SiF4 adsorbed on fluorinated bixbyite In2O3(111), with 3.4 bridging F per nm², coverage 0.56 per nm², intact
functional: r²SCAN+rVV10
remark: a bond of the surface opens
deformation energy of the surface: 2.07 eV
deformation energy of the adsorbate: 3.78 eV
interaction energy of the deformed adsorbate and surface: -7.02 eV
nonlocal dispersion term of the adsorption energy: -0.35 eV
zero-point energy change on adsorption: 0.03 eV
highest harmonic wavenumber of the adsorbate: 880 cm-1

RuSi (#221), Al dopant on a Si site
functional: r2SCAN
remark: not checked against measurements
solution energy (against bulk Al and bulk Si): -0.89 eV

F-terminated Si(100)-(2×1) (one F per dimer atom), etch step (*Si)2(*SiF)SiF + Cl2(g) → (*Si)2SiClF + *SiClF (Cl2 breaking the Si-Si dimer bond), simulation cell of 1.18 nm²
functional: r²SCAN+rVV10
remark: not checked against measurements; the molecule's second half may instead land elsewhere or escape
reaction energy (from the separated reactants to the product): -3.81 eV

a-In-Zn-O (cation ratio In:Zn = 2:1), O atom (bonded to 1 In and 3 Zn; 3.06 Å from the defect) at an O vacancy holding one H (charge +1; as H on metal; the missing O was bonded to 1 In and 2 Zn; nearest metals Zn at 1.9 Å, In at 1.9 Å, Zn at 2.4 Å, In at 3.4 Å and In at 3.5 Å)
functional: r2SCAN
remark: such values missed their lab check; a learned potential made the glass
quadrupole coupling C_Q of ¹⁷O: 1.67 MHz
field-gradient asymmetry η: 0.80

CoSi (#198), freestanding (111) thin film (t = 0.76 nm), non-symmetric slab of 12 atomic layers, top terminated by Co at 0.71 Å above the next Si plane, ordered N adsorbate layer at 3 atoms/nm² on that face, 300 K, conduction along [1-21]
functional: RPBE on rescaled r²SCAN geometries
remark: not checked against measurements; functionals differ widely on its moments
ballistic conductance per width: 1.93 G₀/nm
ballistic conductance per cross-sectional area: 0.194 ×10¹⁵ S/m²
ratio to the bulk's ballistic conductance per area: 2.55
ratio to the bulk's conductivity (at the same constant relaxation time): 1.79
share of the ballistic conductance in the majority spin channel: 48 %
ratio to the clean film's ballistic conductance (along the same crystal direction): 0.730

aqueous [GeF2(OH)4]²⁻ + 2 H⁺ + 2 e⁻ → [GeOF2]²⁻ + 3 H2O
functional: LC-ωPBE-D3(BJ)/SMD//B3LYP-D4 with no outer waters
remark: the same calculation in ωB97M-V/SMD missed its lab check; the method's mean absolute error on like measurements is 0.44 V
standard reduction potential vs SHE: -0.47 V

a-In-Ga-O (cation ratio In:Ga = 1:5), O atom (bonded to 3 Ga at 1.86 to 1.93 Å), quenched sample no. 6, free of defects
functional: r²SCAN with semicore states
remark: such values missed their lab check; a learned potential made the glass
quadrupole coupling C_Q of ¹⁷O: 5.66 MHz

V_O near the a-Al2O3/a-SiO2 interface, 0.5 Å into the amorphous SiO2 from interface 1, total charge +2, reaction: H in the O vacancy + H on a nearby anion → the vacancy + H2
functional: r²SCAN + harmonic transition-state theory
remark: one path at one site in one model; an end point may not be fully relaxed; the products have a lower arrangement; only H's modes are counted; no tunnelling; not checked against measurements
kinetic isotope effect on the reverse rate, hydrogen over deuterium (at 125 °C): 1.6
kinetic isotope effect on the reverse rate, hydrogen over deuterium (at 400 °C): 1.8

cadmium-doped AlSb (F-43m) with a dopant concentration of 2.7×10²⁰ atoms/cm³ (1.56% of the aluminum replaced), ordered doping with neutral centers, lattice parameters constrained to undoped r2SCAN+rVV10 values, excluding spin-orbit coupling
functional: LAK on r²SCAN geometries
remark: not checked against measurements
Fermi level below the valence band edge (undoped host with as many holes in jellium): 0.115 eV

hydroxylated β-Ga2O3(010), with 5.8 terminal OH and 5.8 bridging OH per nm², N atom (in C8H26HfN4; bonded to 2 C and Hf; one of 2 alike) of reacted Hf(NMe2)4 (turned into C8H26HfN4 (with H2 from the slab, on O)), coverage 0.73 per nm²
functional: HSE06 ΔSCF on r²SCAN+rVV10 geometries
remark: its lab check passed, but had no case like this; other products may be lower
core-level N 1s binding energy (from the vacuum level of the adsorbate-free surface, calibrated to one measured line): 402.92 eV

alpha-quartz SiO2 (#154), H interstitial complexed with a S dopant on an O site, charge 0, spin 1/2, about C1 symmetry, nucleus: O with 2 Si at 1.60 to 1.61 Å, 2.4 Å from the atom with the most spin
functional: HSE06
remark: this charge is never the stable one
principal ¹⁷O hyperfine value (smallest in size): -23.5 MHz
principal ¹⁷O hyperfine value (middle in size): -23.6 MHz
principal ¹⁷O hyperfine value (largest in size): -34.5 MHz
core-polarization part of the isotropic ¹⁷O hyperfine coupling: 2.27 MHz

GaN, Zn dopant on a Ga site complexed with a Si dopant on a Ga site, charge 0, C1 symmetry, local vibrational mode: the 3rd highest of 8, mainly a stretch of N-Si
functional: HSE06 at r²SCAN's lattice
remark: may lie within the host's longitudinal optical band
harmonic wavenumber: 775 cm-1

the gas-phase ligand exchange WH(CH3)5 + AlH3 → WH2(CH3)4 + AlH2(CH3)
functional: ωB97X-D3(BJ)
W-C distance (reacting bond in the first reactant): 2.13 Å
W-C Mayer bond order (reacting bond in the first reactant): 1.08
Hirshfeld charge on the W in the first reactant: 0.58 e
Al-H distance (reacting bond in the second reactant): 1.59 Å
Al-H Mayer bond order (reacting bond in the second reactant): 0.95
Hirshfeld charge on the Al in the second reactant: 0.49 e

Si+Ce co-substituted Hf0.5Zr0.5O2 with the tetragonal P42/nmc structure (cation-site fractions: 6.25% Si, 6.25% Ce), no applied stress, one SQS realization with cell contents Hf14Zr14Si2Ce2O64
functional: r2SCAN
remark: not checked against measurements; the tetragonal cell is distorted, and is tetragonal only on average; the cell is held, and may deform if free
mean optical permittivity: 4.90

Au at the Σ19 (116)[1-10] STGB in bcc Mo, solute coverage of one atom per 0.61 nm²
functional: r2SCAN
remark: not checked against measurements
free-surface segregation energy from a substitutional site in bulk Mo (negative if bound) (solute at its most stable site on either fracture surface): -2.66 eV

hydrogenated a-C containing 36 atom % H (C96H54 supercell), reaction C=C + HCl → C(Cl)-CH of one molecule with one C=C bond, at one 1.36 Å bond picked as typical, with the attacked C bonded to 3 C, and the double bond's other C to 3 C at angles of 117° and 117° to the bond, with the molecule beside it, before it reacts
functional: r²SCAN+rVV10
remark: the glass is a bond-switching model; the molecule is no longer intact at the start
Bader charge of the attacked C: -0.04 e
Bader charge of the double bond's other C: -0.06 e
Bader charge of the molecule's Cl: -0.58 e
Bader charge of the transferred H: 0.23 e

In-Ga-Zn oxide (amorphous, 1:2:1 metal atomic ratio), In atom (with a share of the trapped electrons; neighbours O at 2.13, 2.19 and 2.25 Å; nearest metal Ga at 2.88 Å; 2.83 Å from the defect) at interstitial H (charge -1; as a hydroxyl; nearest metals Ga at 2.4 Å, Ga at 2.4 Å, In at 2.8 Å, Ga at 2.9 Å and Ga at 3.0 Å)
functional: HSE06 ΔSCF on r²SCAN geometries
remark: not checked against measurements; a learned potential made the glass; it may ionize in a larger cell; metals trap two of the electrons, and in HSE06 such forms are almost never as stable as charge +1; includes a lasting rearrangement of the glass; without the cell's charged background, about 0.2 eV higher per unit of positive charge
core-level In 3d binding-energy shift (relative to its element's mean in the defect-free film): -1.02 eV

a-Ga-Zn-O (cation ratio Ga:Zn = 5:1), O atom (bonded to 2 Ga and 1 Zn; 2.84 Å from the defect) at interstitial H (charge -1; as H on metal; nearest metals Ga at 1.5 Å, Ga at 2.4 Å, Ga at 2.6 Å, Ga at 3.0 Å and Ga at 3.1 Å)
functional: HSE06 on r²SCAN geometries
remark: such values missed their lab check; a learned potential made the glass; usually not the lowest form at this charge
quadrupole coupling C_Q of ¹⁷O: 5.10 MHz

Cl on O's site in amorphous InGaZnO4 (cooled at 3 K/ps), at an O site originally bonded to Ga at 1.88 Å, Zn at 2.02 Å, Zn at 2.10 Å, In at 2.29 Å
functional: HSE06
remark: a learned potential made the glass; not checked against measurements; one site in one model; includes a lasting rearrangement of the glass
Fermi level, counted upwards from the conduction band minimum, at which the ion takes two electrons and parts into a neutral O vacancy and a distant ion (charge +1): 0.63 eV

PH3 on the Al/Cu-terminated (101) facet of the θ phase of CuAl2
functional: optB88-vdW//rev-vdW-DF2
remark: the same calculation in rev-vdW-DF2 missed its lab check on binding energies
harmonic free energy of adsorption at 10 Pa (200 °C): 0.58 eV
harmonic free energy of adsorption at 10 Pa (300 °C): 0.81 eV
harmonic free energy of adsorption at 10 Pa (400 °C): 1.03 eV

4H-SiC, vanadium dopant on a Si site complexed with a Cl dopant on a C site, 4H polytype, charge +1, spin 3/2, on the quasi-cubic site of C and the quasi-cubic site of Si, about Cs symmetry, nucleus: Si with 4 C at 1.85 to 1.93 Å, 2.7 Å from the atom with the most spin, mean of 2 alike
functional: DD-PBE0 on HSE06 geometries
remark: the isotropic part lacks core polarization
isotropic ²⁹Si hyperfine coupling a: -12.6 MHz
axial ²⁹Si hyperfine coupling b (A∥ = a + 2b): -0.56 MHz

a-In-Zn-O (cation ratio In:Zn = 1:2), O atom (bonded to 2 In and 2 Zn at 1.95 to 2.20 Å), quenched sample no. 3, free of defects
functional: r²SCAN with semicore states
remark: such values missed their lab check; a learned potential made the glass
quadrupole coupling C_Q of ¹⁷O: 1.79 MHz

In-Ga-Zn oxide (amorphous, 1:4:1 metal atomic ratio), Ga atom (bonded to 4 O at 1.81 to 1.90 Å) (the 2nd highest in coupling of 3 such), quenched sample no. 6, free of defects
functional: LAK on r²SCAN geometries
remark: such values missed their lab check; a learned potential made the glass; the sign means little, as η is near 1
quadrupole coupling C_Q of ⁷¹Ga: 13.8 MHz

F/Si0.5Ge0.5(100)-(2×1) at a coverage of one F on each dimer atom, etch step (*Si)GeF3 + HF(g) → *SiH + GeF4(g) (HF breaking the last Ge-Si back bond; once the site has reacted with 2 F2), at the Ge that starts bonded to F at 1.70, F at 1.76, F at 1.76, F at 2.27 and Si at 2.37 Å, whose 2.37 Å bond breaks, 1.22 nm² cell
functional: HSE06-D3(BJ)//r²SCAN+rVV10 with a ωB97M-V cluster correction
remark: r2SCAN+rVV10 missed its lab check on barriers; one random arrangement of the alloy
activation barrier (from the adsorbed state): 2.17 eV
transition-state energy (relative to the separated reactants): 1.88 eV
overall barrier (largest rise from any state to a later one, desorption included): 2.17 eV